| compound | symmetry | case | method | remark | result |
|---|---|---|---|---|---|
| aminated monoclinic HfO2(001), with 3.8 bridging NH2 and 3.8 bridging OH per nm² | - | band of the antisymmetric N-H stretch of NH2 bonded to two Hf (4 modes per cell), 1.1 nm² supercell | PBEsol | such values missed their lab check in r2SCAN+rVV10 | harmonic wavenumber (intensity-weighted mean) 3482 cm-1 |
| (110) MgF2 | - | ligand transfer F* + SiHCl(CH3)2 → Cl* + SiHF(CH3)2, which hands Cl to a top Mg atom (originally bonded to 5 F), surface unit cell of 1.58 nm² | rev-vdW-DF2//r2SCAN+rVV10 | r2SCAN+rVV10 missed its lab check on barriers; the ligand ends on another atom | overall barrier (largest rise from any state to a later one, desorption included) 0.92 eV |
| gaseous Hf(MeCp)(NMe2)3 | - | name: tris(dimethylamido)(methylcyclopentadienyl)hafnium | ωB97X-D3(BJ) | - | zero-point energy 9.761 eV |
| hexagonal NbB2 | - | J ⟂ [0001] within the (11-20) surface plane, single crystal, Fuchs-Sondheimer-type diffuse surfaces with p = 0 | r2SCAN + a Boltzmann size-effect model | not checked against measurements; its bulk resistivity comes from a calculation that missed its lab check | thin-film resistivity at 295 K (5 nm thick) 16.2 μΩ cm; thin-film resistivity at 295 K (10 nm thick) 13.0 μΩ cm; thin-film resistivity at 295 K (20 nm thick) 11.3 μΩ cm |
| amorphous multicomponent oxide with In, Ga and Zn cations in a mole ratio of 1:2:1 | - | Ga atom (bonded to 4 O at 1.83 to 1.87 Å), melt-quench model no. 1, without defects | LAK on r2SCAN geometries | such values missed their lab check; a learned potential made the glass | quadrupole coupling C_Q of ⁷¹Ga 8.2 MHz |
| a Si vacancy near the interface of Si4O5N2 on Si(001) | - | 1.8 Å into the Si from interface 2, at a site bonded to 4 Si | HISS | one site in one model; shallow levels aren't counted; includes a wider rearrangement of the stack | stable charge with the Fermi level at the VBM of Si 2 e; stable charge with the Fermi level at the CBM of Si -1 e |
| amorphous SiC:H with a hydrogen content of 42 at.% (simulation cell Si40C44H60) | - | reaction Si-C + H2 → Si-H + H-C of one molecule with one Si-C bond, at one 1.88 Å bond picked as typical, with the attacked Si bonded to 4 C, and the leaving C to 2 H and 2 Si at angles of 107°, 108° and 111° to the bond, at the transition state | r2SCAN+rVV10 | the glass is a bond-switching model; other bonds change too | Bader charge of the attacked Si 2.73 e; Bader charge of the leaving C -1.14 e; Bader charge of the molecule's attacking H -0.52 e; Bader charge of the transferred H 0.10 e |
| 1,3-butadiene adsorbed on α-cristobalite SiO2(101) with 4.9 single silanols per nm² | - | 0.61 intact molecules per nm² | rev-vdW-DF2//r2SCAN+rVV10 | the same calculation in r2SCAN+rVV10 missed its lab check | adsorption energy (negative if bound) -0.42 eV |
| one H trapped in an O vacancy in amorphous InGaZnO4 | - | E_F = E_C, with ½O2 and ½H2 as reference states | HSE06 (relaxed in HSE06) | a learned potential made the glass; not checked against measurements; some of its traps are shallow in r2SCAN, and may ionise in a larger cell | standard deviation over sites of the formation energy (charge -1) 0.45 eV |
| gas-phase reaction CHCCHCCCHCHO → CHCCHCCCHCO + H | - | - | a collision-limit estimate on ωB97M-V//PBE0-D3(BJ) with Lindemann falloff | not checked against measurements | log10 of an upper bound on the rate constant in s⁻¹ (300 °C, in 100 Pa of N2) -10.2 |
| gaseous NHEt | - | name: ethylaminyl radical | ωB97M-V//ωB97X-D3(BJ) | - | N 2p share of the extra electron's orbital in the relaxed anion 85 %; H 1s share of the extra electron's orbital in the relaxed anion 11 %; root-mean-square radius of the extra electron's orbital in the relaxed anion 1.4 Å |
| wurtzite AlN | P6_3mc, No. 186 | Ni_i, in the most stable geometry along its diffusion pathway | HSE06 | not checked against measurements | lowest principal value of the elastic dipole (positive if it expands the crystal) (charge 0) 13.2 eV; middle principal value of the elastic dipole (positive if it expands the crystal) (charge 0) 14.1 eV; highest principal value of the elastic dipole (positive if it expands the crystal) (charge 0) 14.1 eV |
| gaseous HfCl2(NMe2) | - | name: dichloro(dimethylamido)hafnium | r2SCAN-D4//ωB97X-D3(BJ) | not checked against measurements | vertical ionization energy 7.06 eV; adiabatic ionization energy 6.83 eV; vertical electron affinity 0.60 eV; adiabatic electron affinity 0.64 eV; anion vertical detachment energy 0.80 eV |
| hexagonal ScRuGe | P-62m, No. 189 | after r2SCAN structural relaxation | HSE06 | - | mean Fermi velocity 6.20 ×10⁵ m/s |
| cleavage of the TaH–H bond in gas-phase TaH2 | - | - | B2GP-PLYP-D3(BJ)//ωB97X-D3(BJ) | not checked against measurements; a ground state's spin is unsure | bond dissociation energy at 0 K 2.70 eV |
| freestanding (001)-oriented tetragonal ZrO2 (P42/nmc) thin film with a thickness of 6 cation layers | - | lattice allowed to relax in the film plane, areas evaluated as cut, nothing adsorbed, axes of the 3.6 × 3.6 × 5.2 Å cell | r2SCAN+rVV10 | not checked against measurements; the film left that phase as it relaxed, and what it became depends on the search | excess energy per surface area (mean of both faces, relative to the crystal) 1.262 J/m²; energy relative to the bulk monoclinic (P21/c) phase 400.2 meV per cation; magnitude of the difference between its faces' vacuum levels 0.00 eV |
| β-ZrF4(100) bearing one additional ZrF4 unit | - | ligand transfer F* + Hacac → acac* + HF, which hands acac to the added Zr atom (originally bonded to 6 F), surface unit cell of 1.54 nm² | RPBE//r2SCAN+rVV10 | not checked against measurements; a surface atom is also pulled from its site | reaction energy (from the separated reactants to the separated products) -0.35 eV; reaction energy (from the separated reactants to the adsorbed products, before desorption) -0.39 eV; desorption energy of the gaseous product 0.04 eV |
| the reaction Mo(C6H6)2* → Mo(cyclo[CCHCHCHCHCH])(C6H6)* + H* on Mo(110) precovered with 4.6 NH per nm² | - | 1.75 nm² cell | RPBE//rev-vdW-DF2 | the reactant is unbound in this method, so this means little | activation barrier from the adsorbed reactant 0.87 eV |
| Co(0001) clean surface | - | reaction Cl* + SiMe3* → SiMe3Cl (ligand's removal by a reducing agent's fragment; following SiMe3Cl → SiMe3* + Cl*; the grafted Si is bonded to three Co of the surface), surface cell area 0.84 nm² | rev-vdW-DF2//r2SCAN+rVV10 | not checked against measurements | reaction energy (to the separated products) 1.34 eV; reaction energy (to the adsorbed products, before desorption) 0.81 eV; desorption energy of the gaseous product 0.53 eV |
| RuAl(110) (clean surface) | - | surface Ru atom (bonded to H, 6 Al and 4 Ru, and to C of the adsorbate; level with the adsorbate-free surface's top heavy atom) beside reacted Sn(NMe2)4 (split into C6H18N3Sn (on Al and Ru) and C2H6N (on Al and Ru)), adsorbed at an areal density of 1.00/nm² | r2SCAN+rVV10 | other products may be lower | bond length Ru-H 1.86 Å; shortest bond length Ru-Al 2.49 Å; longest bond length Ru-Al 2.75 Å; shortest bond length Ru-Ru 2.89 Å; longest bond length Ru-Ru 3.00 Å; bond length Ru-C (to the adsorbate) 2.59 Å |
| clean Rh(111) surface | - | O atom (in CHO2; bonded to H and C) of reacted HCOOH (split into CHO2 (on Rh) and H (on Rh)), adsorbed at an areal density of 1.01/nm² | RPBE ΔSCF on r2SCAN+rVV10 geometries | not checked against measurements; other products may be lower | core-level O 1s binding-energy shift (relative to O bonded to H and C in gaseous HCOOH, after adding the adsorbate-free surface's work function) -2.85 eV |
| cubic Cu | Fm-3m, No. 225 | Se substituting for Cu at the unstable stacking fault for 1/2[1-10] slip on (110) | RPBE on r2SCAN geometries | not checked against measurements | segregation energy (on the site nearest the fault plane, negative if bound) -0.469 eV |
| bare W(110) | - | reaction [C2H3O2]* + Hf(MeCp)2Me(OMe) → Me* + [C2H3O2]Hf(MeCp)2(OMe)* (Hf(MeCp)2Me(OMe) = methoxo(methyl)bis(methylcyclopentadienyl)hafnium) at a full inhibitor layer of acetic acid (bound by AcOH → C2H3O2* + ½ H2; 7.4 per nm²), 1.48 nm² cell, gas at 10 Pa | transition-state theory on rev-vdW-DF2//r2SCAN+rVV10 | not checked against measurements; from a constrained structure, not a true saddle; its electronic state is in doubt; the final products' energy is unknown; with estimated vibrations | log10 of the net rate per site in s⁻¹, ignoring competing reactions (150 °C) -83.7; log10 of the net rate per site in s⁻¹, ignoring competing reactions (250 °C) -68.7; log10 of the net rate per site in s⁻¹, ignoring competing reactions (350 °C) -58.5 |
| the aqueous reaction H2O + Ge(OH)3(OGeH3) → GeH3(OH) + Ge(OH)4 | - | undissociated molecules at 1 mol/L in pure water, no explicit solvent | PBE0-D3(BJ)/SMD//B3LYP-D4 | checked against only a few measurements | Gibbs energy of reaction at 25 °C -2.0 kJ/mol |